DFT results

Crystal & Space group & Case & Functional & Remark & Highest-frequency Γ mode without LO–TO splitting [1/cm] \\
\hline
KHfO$_3$ & C2/m & - & HSEsol+SOC & without LO-TO splitting & 1058 \\
GeSiC & P3m1 & at 3 GPa & DFT (r2SCAN) & without LO-TO splitting & 758 \\
Na$_2$MgSnSe$_4$ & I$\bar{4}$ & at 1.5 GPa & DFT (r2SCAN) & without LO-TO splitting & 321 \\
Cd3Mg3S4Se2 & P3m1 & - & MACE-MPA-0 (machine-learned potential) & without LO-TO splitting & 347 \\
Ag$_2$Al & P2$_1$/m & - & DFT (r2SCAN) & without LO-TO splitting & 265 \\
lithium indium oxide & I$\bar{4}$2d & - & r²SCAN+D3(BJ) & without LO-TO splitting & 618 \\
barium iron tantalate & Fm$\bar{3}$m & - & DFT (r2SCAN) & not the ground state; without LO-TO splitting & 788 \\
MgCu2SnSe4 & I-4 & +4.5% shear strain between [110] and [001] & DFT (PBEsol) & without LO-TO splitting & 281 \\